Compound  Space group  Case  Method  Remark  Result
hcp Rh (0001)  P6_3/mmc, hexagonal  8.8 Å thick  revPBE  -  near-Fermi-level density of states (DOS, window half-width ≈ 0.2 eV) 2.208 states/eV per atom
Hf2CN  Pmmn  (010) surface, 6.9 Å film  r2SCAN  -  near-Fermi-level density of states (DOS, window half-width ≈ 0.2 eV) 0.225 states/eV per atom
HfMoN2  P-6m2, hexagonal  -  PBEsol  -  near-Fermi-level density of states (DOS, window half-width ≈ 0.2 eV) 0.616 states/eV per atom; mean Fermi speed 2.927 10⁵ m/s; G_VRH 132.3 GPa; modulus of elasticity (Hill average) 348.3 GPa; c11 509.2 GPa; c12 208.4 GPa
CoCu  C2/m, monoclinic  -  PBE  -  near-Fermi-level density of states (DOS, window half-width ≈ 0.2 eV) 0.977 states/eV per atom; mean Fermi speed 2.651 10⁵ m/s; spin polarization near the Fermi level -63.94 %; max. atomic spin moment m_s 1.626 μ_B
Nb2SSe7Ta2  Cm, monoclinic  two-dimensional structure, 1-layer slab  PBEsol  -  near-Fermi-level density of states (DOS, window half-width ≈ 0.2 eV) 0.568 states/eV per atom
C3NbTa2 (001)  Immm, orthorhombic  18.9 Å thick  PBEsol  -  near-Fermi-level density of states (DOS, window half-width ≈ 0.2 eV) 0.378 states/eV per atom
Nb3W2Mo  P3m1  (11-20) surface, 6.8 Å film  LDA  -  near-Fermi-level density of states (DOS, window half-width ≈ 0.2 eV) 1.073 states/eV per atom
β-FeB  Pnma  (001) surface, 4.0 Å film  PBE  -  near-Fermi-level density of states (DOS, window half-width ≈ 0.2 eV) 0.365 states/eV per atom; spin polarization near the Fermi level -42.59 %; max. atomic spin moment m_s 2.270 μ_B
S3Se3Sn2V  Cm, monoclinic  two-dimensional structure, 1-layer slab  LDA  -  near-Fermi-level density of states (DOS, window half-width ≈ 0.2 eV) 0.327 states/eV per atom; spin polarization near the Fermi level 28.85 %; max. atomic spin moment m_s 0.417 μ_B
Fe3Sn (110)  Fm-3m, cubic  8.4 Å thick  PBEsol  -  near-Fermi-level density of states (DOS, window half-width ≈ 0.2 eV) 0.928 states/eV per atom; spin polarization near the Fermi level -50.23 %; max. atomic spin moment m_s 2.598 μ_B
C54 Ge2Ti  Fddd, orthorhombic  -  optB88-vdW  -  near-Fermi-level density of states (DOS, window half-width ≈ 0.2 eV) 0.354 states/eV per atom
Fe2LaSi2 (100)  I4/mmm, tetragonal  6.1 Å thick  PBE  doubtful  near-Fermi-level density of states (DOS, window half-width ≈ 0.2 eV) 1.435 states/eV per atom
Ru4Co3  R-3m  (11-20) surface, 6.5 Å film  PBEsol  -  near-Fermi-level density of states (DOS, window half-width ≈ 0.2 eV) 1.363 states/eV per atom; spin polarization near the Fermi level -12.91 %; max. atomic spin moment m_s 1.504 μ_B
CoFe  Pm-3m  (110) surface, 5.9 Å film  PBEsol  -  near-Fermi-level density of states (DOS, window half-width ≈ 0.2 eV) 0.733 states/eV per atom; spin polarization near the Fermi level -61.72 %; max. atomic spin moment m_s 2.834 μ_B
OsO2  P42/mnm  -  LDA  -  near-Fermi-level density of states (DOS, window half-width ≈ 0.2 eV) 0.484 states/eV per atom
NiSi2 (111)  Fm-3m, cubic  9.3 Å thick  PBEsol  -  near-Fermi-level density of states (DOS, window half-width ≈ 0.2 eV) 0.339 states/eV per atom
Fe (001)  Fm-3m, cubic  8.5 Å thick  PBE  doubtful  near-Fermi-level density of states (DOS, window half-width ≈ 0.2 eV) 2.244 states/eV per atom
WC-type VN  P-6m2  (11-20) surface, 8.2 Å film  PBE  -  near-Fermi-level density of states (DOS, window half-width ≈ 0.2 eV) 0.656 states/eV per atom
Ag3Al4  C2/m, monoclinic  -  PBEsol  -  near-Fermi-level density of states (DOS, window half-width ≈ 0.2 eV) 0.304 states/eV per atom
β1-NiZn (110)  -  5.8 Å thick  PBE  doubtful  near-Fermi-level density of states (DOS, window half-width ≈ 0.2 eV) 0.452 states/eV per atom
CSi (10-10)  P6_3/mmc, hexagonal  7.4 Å thick  PBE+rVV10L  -  near-Fermi-level density of states (DOS, window half-width ≈ 0.2 eV) 0.417 states/eV per atom
fcc Ru (111)  -  10.9 Å thick  optB88-vdW  -  near-Fermi-level density of states (DOS, window half-width ≈ 0.2 eV) 1.251 states/eV per atom
ZrTiC2  R-3m  (11-20) surface, 8.0 Å film  PBEsol  -  near-Fermi-level density of states (DOS, window half-width ≈ 0.2 eV) 0.424 states/eV per atom
C2CrNb (11-20)  P-6m2, hexagonal  4.4 Å thick  PBE  doubtful  near-Fermi-level density of states (DOS, window half-width ≈ 0.2 eV) 1.136 states/eV per atom
alpha-O3Ti2  -  -  PBEsol  doubtful  near-Fermi-level density of states (DOS, window half-width ≈ 0.2 eV) 0.404 states/eV per atom
zinc-blende GaBi  F-43m  (110) surface, 13.4 Å film  PBEsol  doubtful  near-Fermi-level density of states (DOS, window half-width ≈ 0.2 eV) 0.047 states/eV per atom
B2 HfCo  Pm-3m  (110) surface, 11.2 Å film  PW91  -  near-Fermi-level density of states (DOS, window half-width ≈ 0.2 eV) 0.687 states/eV per atom; max. atomic spin moment m_s 0.775 μ_B
Mg2PdZn  P4/mmm, tetragonal  -  PBE  -  near-Fermi-level density of states (DOS, window half-width ≈ 0.2 eV) 0.309 states/eV per atom
SnGe  P63mc  -  PBE+D3(BJ)  doubtful  near-Fermi-level density of states (DOS, window half-width ≈ 0.2 eV) 0.035 states/eV per atom
CN2Nb4  I-4m2, tetragonal  -  PBE  -  near-Fermi-level density of states (DOS, window half-width ≈ 0.2 eV) 0.468 states/eV per atom
AuLi2P (0001)  P6_3/mmc, hexagonal  7.8 Å thick  r2SCAN+SOC  -  near-Fermi-level density of states (DOS, window half-width ≈ 0.2 eV) 0.085 states/eV per atom
NbO8TaVW (100)  Imm2, orthorhombic  10.0 Å thick  PBE  -  near-Fermi-level density of states (DOS, window half-width ≈ 0.2 eV) 0.471 states/eV per atom